Q: What does CCSD(T)//ωB97X-D3(BJ) give for the gas-phase dissociative electron attachment e⁻ + InCl(NEt2) → In(NEt2)⁻ + Cl (remark: not checked against measurements)?
A: The thermochemical threshold E_th(0 K) is 2.21 eV.

Task: estimate the rev-vdW-DF2 result for dissociation of adsorbed SiH₃CH₃ into adsorbed CH₃ and SiH₃ on the Si-terminated (112) surface of tetragonal MoSi₂ carrying 16.9 Si adatoms per nm² (1.24 nm² cell) (remark: this method missed its lab check on clean surfaces' barriers; the layer has a lower arrangement that the search missed; the surface itself rearranges; counts from the reactant's rearranged layer; the top may be too high, as its layer is in a higher form than the reactant's).
Answer: transition-state energy referenced to the vapor-phase reactant 1.09 eV

Q: What does DD-RSH-CAM give for substitutional iron on the aluminum site in ordered Ga₀.₈₇₅Al₀.₁₂₅As (F4̄3m) (an ordered alloy) (remark: this method missed its lab check on levels)?
A: The E_ZPL (electron capture, initial charge 0) is 1.29 eV, the Franck–Condon relaxation energy on electron trapping by the 0 charge state is 0.10 eV, the PL band maximum ħω_max for radiative capture of a CBM electron in charge state 0 is 1.19 eV and the emission FWHM at 300 K for electron capture in charge state 0 is 0.17 eV.

Task: estimate the r²SCAN+rVV10 result for Mg_3/NH-TiN(111) (full NH layer on the next N sites) (lowest heaped or upright form) (remark: an idealized termination).
Answer: minimum Mg–Mg distance within the cluster 3.13 Å, shortest adsorbate–N(surface) distance 2.09 Å, q_B(cluster) 2.21 e, Σm_Hirshfeld over the cluster atoms (spin only) 0.0 Bohr magnetons and cluster adhesion energy referenced to the unrelaxed gas-phase cluster in its supported shape (positive means bound) 4.11 eV

Task: estimate the HSE06 hybrid DFT result for magnesium at an interstitial site in ordered Ga₀.₅Al₀.₅Sb (P4̄m2) (an ordered alloy) (remark: the guest may have taken a host atom's site).
Answer: r_min(Mg–Sb), charge state q = 0 2.67 Å

Q: What does r2SCAN meta-GGA give for the tin-nitrogen pair (Sn_C–N_C) in cubic diamond (carbon) (in its lowest form at each charge)?
A: The minimum principal component of the elastic dipole tensor, charge state +1, Fermi level at the valence band maximum (positive for expansion) is 43.7 eV, the intermediate principal component of the defect elastic dipole in charge state +1, Fermi energy at the valence-band maximum, positive for a defect that expands the host is 48.2 eV and the elastic dipole tensor, max. principal value (q = +1, E_F at VBM, > 0 for expansion) is 48.2 eV.

Q: What does DD-RSH-CAM give for substitutional lithium on the hafnium site in ordered Hf₀.₅Zr₀.₅O₂ (P2₁) (an ordered alloy)?
A: The E(0/+1) - E_VBM is 1.58 eV, the donor ionization energy (0/+1) is 5.14 eV, the acceptor ionization energy (-1/0) is 1.93 eV, the E_CBM - E(-1/0) is 4.79 eV, the E(-3/-1) - E_VBM is 2.43 eV and the E_CBM - E(-3/-1) is 4.29 eV.

Task: estimate the r²SCAN+rVV10 result for molybdenum at an interstitial site in galena (lead sulfide) (remark: the spin is unsure; a lower state may be missing).
Answer: local magnetic moment on the Mo atom in charge state +2, within its PAW sphere 2.51 Bohr magnetons and local magnetic moment on the Mo atom in charge state +1, within its PAW sphere 2.87 Bohr magnetons

Q: What does r²SCAN on HSE06 geometries give for the lithium-gold pair (Liᵢ–Au_Si) in silicon (Si) (charge +1, spin 3/2, about C3v symmetry, nucleus: Si with 4 Si at 2.36 Å, 5.96 Å from the atom with the most spin, mean of 6 alike) (remark: the ground state is unsure)?
A: The net unpaired spin inside the atomic Voronoi polyhedron is 0.034 electrons.

Task: estimate the PBEsol ΔSCF on HSE06 geometries result for a Hf atom (bonded to 5 O at 1.93 to 2.13 Å; 2.1 Å from the defect's centre; 1.5 Å into the amorphous HfO2 from the interface) at an O vacancy (charge 0; 0.5 Å into the amorphous In3GaZn2O8 from the interface) in a stack of amorphous HfO2 on amorphous In3GaZn2O8 (remark: atoms' shifts narrowly missed their lab check; one small model of the interface; the frozen core made Hf's shifts 21% too large in test molecules).
Answer: E_B − ⟨E_B⟩ for Hf 4f (average taken inside the amorphous HfO₂ without the defect) -0.20 eV, Hf 4f binding energy shift due to initial-state effects, relative to the line averaged over the interior of the amorphous HfO₂ before the defect is introduced -0.14 eV and screening contribution to the Hf 4f binding-energy shift with respect to the average inside the a-HfO₂ without the defect -0.06 eV

Task: estimate the RPBE//r²SCAN+rVV10 result for the etch step (*Ge)(*Si)Ge(OH)2 + H2O(g) + H2O(g) → (*Si)Ge(OH)3 + *GeH + H2O(g) (H2O breaking the Ge-Ge back bond, with a second H2O as the proton's relay; once the site has reacted with 1 H2O) on Si0.5Ge0.5(100)-(2×1), with one H on each dimer atom (at the Ge that starts bonded to O at 1.79, O at 1.80, Si at 2.40 and Ge at 2.44 Å, whose 2.44 Å bond breaks, 1.22 nm² cell) (remark: not checked against measurements; one random arrangement of the alloy).
Answer: combined adsorption energy E_ads of both molecules in the pre-reaction complex (negative if favourable) -0.41 eV, reaction energy ΔE_r (free reactants → free products) 0.75 eV, reaction energy before product desorption (relative to isolated reactants) 0.61 eV and desorption energy of the gas-phase product 0.15 eV

Task: estimate the HSE06 hybrid DFT result for interstitial-type H defect near the boundary of non-crystalline La₂O₃ on non-crystalline HfO₂ (3.8 Å into the amorphous HfO2 from interface 1, bonded to 1 O at charge +1, bonded to 2 Hf + 2 La at charge -1) (remark: one site in one model; one charge is only metastable; its depth differs with its charge; this method missed its lab check).
Answer: (+1/0) charge transition level above the VBM of amorphous La₂O₃ 4.96 eV, trap level (+1/0) below E_C of a-La₂O₃ -0.24 eV, (+1/0) charge transition level above the VBM of amorphous HfO₂ 5.64 eV and trap level (+1/0) below E_C of a-HfO₂ -0.08 eV